Simulation summary

Task: estimate the rev-vdW-DF2 result for the reaction MoH2Cp2* → MoH2(cyclo[CCHCHCHCH])(Cp)* + H* on Mo(321) precovered with 6.6 CO per nm² (1.67 nm² of surface per periodic cell) (remark: this method missed its lab check on clean surfaces' barriers; the barrier may be too low, as DFT didn't follow the whole path; DFT didn't follow the whole path).
Answer: transition-state energy referenced to the vapor-phase reactant -3.09 eV

Q: What does RPBE//rev-vdW-DF2 give for NH₃ adsorbed on Ru(101̄5) in the presence of 1.8 preadsorbed ethylbenzene molecules per nm² (1.69 nm² cell, PhEt: ethylbenzene) (remark: the same calculation in rev-vdW-DF2 missed its lab check on clean surfaces)?
A: The ΔE_ads (negative for stable adsorption) is -0.49 eV.

Q: What does LC-ωPBE-D3(BJ)/SMD//B3LYP-D4 give for hydrolytic Ge–N bond cleavage with H₃O⁺ in acidic aqueous solution (oxidised germanium nitride surface modelled as a GeF₃-NHGe(OH)₃ cluster) (3 extra explicit H2O, [etchant] = 1 M, associative pathway) (remark: this method missed its lab check; probably too high, as the hydronium must stay beside the bond)?
A: The Gibbs free energy of association of the separated reactants into the reactant complex at 25 °C is 34.4 kJ mol⁻¹, the G_rel of the 1st intermediate (adduct, T = 25 °C, referenced to separated reactants) is 27.7 kJ mol⁻¹, the ΔG(separated reactants → TS2) at 25 °C (H transfer) is 27.9 kJ mol⁻¹, the ΔG of the second intermediate vs. separated reactants (adduct, 25 °C) is 3.9 kJ mol⁻¹, the Gibbs free energy of the third intermediate (adduct) relative to the separated reactants at 25 °C is -4.4 kJ mol⁻¹ and the TS4 Gibbs free energy w.r.t. reactants at infinite separation (Ge–O bond making, 25 °C) is 7.9 kJ mol⁻¹.

Task: estimate the r²SCAN molecular dynamics result for the fluorine recoil atom in AlF₃ (176-atom α-AlF₃ supercell at 0 K, 2-fold Al-coordinated recoil atom, direction ≈ [0001] + 3°, 54° to the nearest bond, b = 0.8 Å for the F atom 4.1 Å ahead) (remark: not checked against measurements).
Answer: minimum recoil energy to leave any persistent lattice defect 15.0 eV and displacement threshold T_d for generating any Frenkel pair 15.0 eV

Q: What does LDA give for In-doped, O-deficient tetragonal ZrO₂ (P42/nmc) with In on 6.25% of cation sites and compensating vacancies on 1.56% of O sites (polar-phase (111) in-plane lattice, ε_∥ = +2%, this phase in its lowest-energy epitaxial orientation, single quasirandom Zr₃₀In₂O₆₃ supercell) (remark: the same calculation in r2SCAN+rVV10 missed its lab check; the tetragonal cell is distorted, and is tetragonal only on average)?
A: The energy above the polar Pca2_1 film is -6.0 meV per formula unit.

Q: What does PBEsol give for a supported Ir_4 cluster on surface-fluorinated α-Al₂O₃(0001) carrying 15.3 bridge-bonded F atoms/nm² (best structure from the search, no reaction with the substrate) (remark: the same calculation in r2SCAN+rVV10 missed its lab check)?
A: The energy gain per atom on clustering of isolated adatoms (positive if clustering is favourable) is 4.08 eV, the ΔE for detaching one adatom to infinite separation on the surface is 6.15 eV, the E/atom above the bulk metal is 4.25 eV, the average energy per atom needed to remove all atoms of the cluster from the surface to vacuum as free atoms is 4.13 eV and the fragmentation energy into adsorbed clusters of 2 and 2 atoms is 5.34 eV.

Q: What does rev-vdW-DF2 give for the dissociation of adsorbed CH₃OH to adsorbed CH₃ and OH on the Ir(111) surface with CO preadsorbed at a coverage of 7.8 nm⁻² (1.03 nm² of surface per periodic cell) (remark: this method missed its lab check on clean surfaces' barriers; the layer rearranges into a higher form than its reference, and a lower one may exist; a lower path, on which other bonds change too, may exist)?
A: The activation energy (E_a) relative to the adsorbed reactant state is 2.19 eV, the reverse activation barrier from the separately adsorbed products is 1.84 eV, the transition-state energy referenced to the vapor-phase reactant is 1.78 eV and the ΔΔE_TS (covered − clean, each vs. gas phase) is 0.34 eV.

Task: estimate the HISS result for the O_N defect in w-AlN (net magnetization 0 μB (q = +1), 1 μB (q = 0)) (remark: one charge is never the lowest (negative U); this method missed its lab check).
Answer: (+1/0) thermodynamic transition level above the valence band edge 5.94 eV and (+1/0) thermodynamic transition level below the conduction band edge 0.68 eV

Q: What does r²SCAN+rVV10 give for the removal of one surface atom as VCl4(g) on initially bare VN(100), after replacing 6.0 N per nm² by 3 Cl each (0.67 nm² cell) (remark: not checked against measurements; a rebuilt layer, which a real surface needn't reach; an upper bound; its electronic state is in doubt)?
A: The E_rem, lowest value among the sites found, any ligands sourced from the surface is 3.61 eV.

Task: estimate the r²SCAN+rVV10 result for a free-standing rutile (P42/mnm) GeO₂(110) slab with 6 cation layers (2×1 supercell, non-passivated, 2 Y_Ge and 1 V_O in each 36 Å² cell, dopants placed in the interior (middle) layers) (remark: not checked against measurements; the k-mesh can miss a band edge).
Answer: E_vac − E_VBM at the surface with the higher E_vac 8.22 eV, depth of the valence band maximum below the lower of the two surface vacuum levels 7.77 eV, electron affinity E_ea of the termination with the higher vacuum energy 6.30 eV, EA (lower-vacuum-level face) 5.84 eV and calculated band gap E_g (counting any surface states) 1.92 eV

Q: What does optB88-vdW//rev-vdW-DF2 give for the reaction Sc(acac)3* + H* → Sc(acac)2* + Hacac* on Sc/Si-terminated ScSi(010) (axes c < a < b) (Hacac: acetylacetone (enol), acac: acetylacetonate) (remark: this method puts whole depositions too far uphill)?
A: The reaction energy relative to isolated adsorbed species, without coadsorbate interactions is 0.04 eV.

Task: estimate the PBEsol on r²SCAN geometries result for Cd migration by the interstitial mechanism in TiC (space group Fm-3m) (remark: not checked against measurements).
Answer: migration barrier in all three dimensions 4.78 eV, transition-state solution energy of Cd, highest saddle, vs. elemental bulk Cd 12.81 eV, relative energy of the true interstitial configuration, referenced to the most stable configuration with the atom on a host site 4.03 eV and E_m for the direct interstitial mechanism, solute never residing on a host site 0.99 eV